Calculations on nitrogen incorporated in place of oxygen in an amorphous oxide of In, Ga and Zn in the atomic ratio 2:1:2 (first shell of the O site before the defect is introduced: Zn at 1.98 Å, In at 2.08 and 2.09 Å) with HSE06 (remark: a learned potential made the glass; not checked against measurements, and a related check on crystals missed; the RPA puts such levels lower in energy; one site in one model) yield an E_c − ε(+1/-1) of 0.71 eV.
Calculations on F on O's site in amorphous In2O3 (at an O site originally bonded to In at 2.05 Å, In at 2.11 Å, In at 2.20 Å, In at 2.23 Å) with HISS (remark: a learned potential made the glass; not checked against measurements; one site in one model; the ion has left its site, so it's more like an interstitial near a neutral vacancy) yield an E_c − ε(+1/-1) of -0.90 eV.
With HSE06, we obtain for an O vacancy holding two H in amorphous InGaZnO4 (mean over sites) (remark: a learned potential made the glass; not checked against measurements; the RPA puts such levels lower in energy; some of its traps are shallow in r2SCAN, and may ionise in a larger cell) an E_c − ε(+2/0) of -0.58 eV and an E_C − ε(+2/0) after any downhill hop in each charge state of -0.49 eV.
Calculations on N on O's site in amorphous In-Ga-Zn oxide (In:Ga:Zn = 4:1:1) (at an O site originally bonded to In at 2.08 Å, In at 2.12 Å, In at 2.13 Å) with r2SCAN (remark: a learned potential made the glass; not checked against measurements, and a related check on crystals missed; a single hole may be bound too weakly; one site in one model) yield a donor ionization energy (+1/0) of 0.51 eV and an ε(+1/0) − E_v of 0.53 eV.
With DD-PBE0, we obtain for an interstitial O2 molecule in amorphous In-Zn oxide (In:Zn = 1:3) (at a site beside a void where it rests at charge 0 as a triplet O2 molecule, with O bonded to no metal, and O bonded to Zn at 2.30 Å) (remark: a learned potential made the glass; not checked against measurements, and a related check on crystals missed; one site in one model) an E_c − ε(0/-2) of 0.76 eV, an E_c − ε(0/-1) of 0.89 eV and an E_c − ε(-1/-2) of 0.63 eV.
Calculations on N on O's site in amorphous In-Ga-Zn oxide (In:Ga:Zn = 2:3:1) (at an O site originally bonded to Ga at 1.85 Å, Ga at 2.02 Å, In at 2.09 Å) with DD-PBE0 (remark: a learned potential made the glass; not checked against measurements, and a related check on crystals missed; a single hole may be bound too weakly; one site in one model) yield a donor ionization energy (+1/0) of 0.84 eV and an ε(+1/0) − E_v of 2.85 eV.
With r2SCAN, we obtain for self-trapped holes (a peroxide at charge +2) in amorphous In-Ga oxide (In:Ga = 1:1) (on atoms within a few Å of an O site at the top of the valence band, originally bonded to In at 2.04 Å, In at 2.10 Å, In at 2.11 Å) (remark: a learned potential made the glass; not checked against measurements, and a related check on crystals missed; a single hole may be bound too weakly; one site in one model) an E_c − ε(+2/+1) of 1.39 eV, a donor ionization energy (+1/0) of 1.40 eV, an ε(+2/+1) − E_v of 0.14 eV and an ε(+1/0) − E_v of 0.14 eV.
With HSE06 (relaxed in HSE06), we obtain for H interstitial in amorphous In-Ga-Zn-O (In:Ga:Zn = 1:1:4) (sample mean) (remark: a learned potential made the glass; not checked against measurements; the RPA puts such levels lower in energy; some of its traps are shallow in r2SCAN, and may ionise in a larger cell) a thermodynamic (+1/-1) level measured downwards from the conduction band minimum, with the site optimized separately for each charge state of -0.51 eV.
With HISS, we obtain for (O₂)_i in a-InGaO (In:Ga = 3:1) (at a void-edge site hosting molecular O₂ (S = 1) at q = 0, neither O coordinated to a metal) (remark: a learned potential made the glass; not checked against measurements, and a related check on crystals missed; one site in one model) an E_c − ε(0/-2) of 0.93 eV, an E_c − ε(0/-1) of 1.24 eV and an E_c − ε(-1/-2) of 0.62 eV.
Calculations on fluorine incorporated in place of oxygen in an amorphous oxide of In, Ga and Zn in the atomic ratio 2:1:1 (O site with d(O–Zn) = 1.97 Å and d(O–In) = 2.16, 2.18, 2.26 Å in the defect-free cell) with HSE06 (relaxed in HSE06) (remark: a learned potential made the glass; not checked against measurements; one site in one model) yield an E_c − ε(+1/-1) of -0.70 eV.
Calculations on the N dopant at the O site of amorphous In-Ga-O with cation ratio In:Ga = 1:2 (mean across 4 sites, local environment of the replaced O: 2 × In + 1 × Ga) with HSE06 (remark: a learned potential made the glass; not checked against measurements, and a related check on crystals missed; the RPA puts such levels lower in energy) yield an E_c − ε(+1/-1) of 1.07 eV.
Calculations on an interstitial O2 molecule in amorphous In-Ga-Zn oxide (In:Ga:Zn = 2:1:3) (at a site beside a void where it rests at charge 0 as a triplet O2 molecule, with O bonded to Zn at 2.29 Å, and O bonded to In at 2.55 Å) with HSE06 (relaxed in HSE06) (remark: a learned potential made the glass; not checked against measurements, and a related check on crystals missed; one site in one model) yield an E_c − ε(0/-1) of 1.13 eV.